Compound, Space group, Case, experiment, Functional, Remark, Result
HfTi5C3N3, P4mm, "neutral Hf vacancy, 48-atom cell", -, WC, -, density of states within about 0.4 eV of the Fermi level 0.281 states/eV per atom
SrPd2As2P2, Immm, -, -, r2SCAN+SOC, -, calculated band gap 0.00 eV
Al8N7P, Cm, "As-on-N substitution (As_N) (site 1 of 7), substitution level 1/14", -, TASK, -, calculated widest gap near the Fermi level 1.499 eV; calculated gap between filled and empty levels 1.499 eV
ScPd5Ag2, -, "thin film exposing the (100) face, t_film ≈ 8 Å, surface ∥ parent {110}_tet, Au replacing the outermost Ag", -, r2SCAN meta-GGA, -, density of states within about 0.2 eV of the Fermi level 0.484 states/eV per atom
RhPt4Pd7, P-3m1, "Au-on-Pt substitution (Au_Pt) (site 2 of 2), with 25% gold", -, r2SCAN+SOC, -, density of states within about 0.4 eV of the Fermi level 1.436 states/eV per atom
MoAs2, C2/m, "(010) surface, 6.6 Å film", -, HSE06 hybrid DFT, -, density of states within about 0.2 eV of the Fermi level 0.460 states/eV per atom
B3 ZnO, -, "Mn-on-Zn substitution (Mn_Zn), substitution level 1/27", -, r2SCAN+rVV10, -, net spin moment of the cell 5 μB; largest spin moment on one atom 4.136 μB
(100) LaPd2SbP surface, P4/nmm, 4.5 Å thin film, -, HSE06 hybrid DFT, -, density of states within about 0.2 eV of the Fermi level 0.377 states/eV per atom
BaHf4S8, R-3m, "neutral missing S atom (v_S) (site 2 of 2), pure-element reservoirs, 26-atom supercell", -, HSE06 hybrid DFT, doubtful: it includes the strain energy of another functional's geometry, defect formation energy 4.40 eV
(11-20) ZrTiNb2N4 surface, P3m1, 6.0 Å thin film, -, DFT (PBEsol), -, density of states within about 0.2 eV of the Fermi level 0.680 states/eV per atom
(11-20) Mg2CdZnO4 surface, P3m1, 5.0 Å thin film, -, DFT-LDA, doubtful: it includes the strain energy of another functional's geometry, surface energy 1.31 J/m2
USb, Fm-3m, "(001) surface, 15.2 Å film", -, DFT-LDA, -, net moment 1.29 μB/atom
In2GaP2Sb, Cm, -, -, SevenNet-l3i5 (machine-learned potential), -, lowest optical phonon at the zone centre (negative if imaginary) 59.79 cm⁻¹
RuNiGaAl, Pmmm, "Sn substituting for Al, 25% Sn", -, DFT-LDA, -, density of states within about 0.4 eV of the Fermi level 0.414 states/eV per atom
Mg2ZrPt9, P4/mmm, "Ni-on-Pt substitution (Ni_Pt) (site 1 of 4), substitution level 1/18", -, TM, doubtful: it includes the strain energy of another functional's geometry, substitution energy 0.64 eV
In4AlP4As, I-4m2, "(100) surface, 6.2 Å film", -, r2SCAN meta-GGA, -, calculated smallest direct gap 1.109 eV
GaAl3As4, P3m1, -, "Ga0.25Al0.75As (alloy, F-43m): band gap 2.0 eV (300 K, indirect, Schottky barrier photoresponse)", r2SCAN meta-GGA, -, calculated widest gap near the Fermi level 1.511 eV; calculated gap between filled and empty levels 1.511 eV
(100) In5PAs4 surface, I4/mmm, 7.9 Å thin film, -, r2SCAN+SOC, doubtful, density of states within about 0.2 eV of the Fermi level 0.406 states/eV per atom
K2RuCl4Br2, I4/mmm, -, -, TM, -, density of states within about 0.2 eV of the Fermi level 0.532 states/eV per atom; spin polarisation near the Fermi level -99.99 %; largest spin moment on one atom 1.431 μB
Mg2Ga2S5, P-3m1, "neutral missing Ga atom (v_Ga), 36-site supercell", -, HSE06+D3(BJ), -, calculated widest gap near the Fermi level 1.248 eV; calculated gap between filled and empty levels 1.248 eV; net spin moment of the cell 3 μB; largest spin moment on one atom 1.345 μB
low-cristobalite BeF2, -, -, -, HSE06 hybrid DFT, -, calculated band gap 10.32 eV
Cd2Zn3SSe4, R3m, "neutral Cd vacancy (next to 4 Se), 30-atom cell", -, r2SCAN meta-GGA, "doubtful: the moment doesn't fit the electron count, so bands are partly filled on this k-mesh", net spin moment of the cell 0.838 μB; largest spin moment on one atom 0.109 μB
Ta4IrC2, Cmcm, -, -, r2SCAN meta-GGA, -, density of states within about 0.4 eV of the Fermi level 0.463 states/eV per atom
Hf2Zr2TiSe10, Cm, "two-dimensional structure, 2-layer", -, HSE06+D3, -, electron affinity 5.08 eV
TlSe-type InGaTe2, I4/mcm, "Ge-on-Ga substitution (Ge_Ga), substitution level 1/8", -, r2SCAN meta-GGA, -, substitution energy 1.23 eV
Ti2Pt3S5Se5, P3m1, "neutral missing S atom (v_S) (site 3 of 5), pure-element reservoirs, 45-atom supercell", -, HSE06+D3(BJ), doubtful: it includes the strain energy of another functional's geometry, defect formation energy 2.67 eV
Ta2MoAlN2, P4/nmm, "neutral missing Ta atom (v_Ta) (site 1 of 2), pure-element reservoirs, 48-atom supercell", -, PET-MAD-S 1.6 (machine-learned potential), -, defect formation energy 2.36 eV
VNi2Al3, P4/mmm, "neutral missing Al atom (Va_Al) (13-fold site), 24-site supercell", -, DFT (PBEsol), -, density of states within about 0.4 eV of the Fermi level 0.621 states/eV per atom
MgIn2, C2/c, "(001) surface, 6.9 Å film", -, HSE06 hybrid DFT, -, calculated band gap 0.00 eV
Sc4ZrAg, P4/mmm, -, -, optB86b-vdW, -, density of states within about 0.2 eV of the Fermi level 1.567 states/eV per atom
(110) MoCu surface, P4/mmm, 5.4 Å thin film, -, HSE06 hybrid DFT, doubtful: it includes the strain energy of another functional's geometry, surface energy 2.71 J/m2
trigonal Li2ZrF6, -, -, -, HISS, -, calculated smallest direct gap 10.41 eV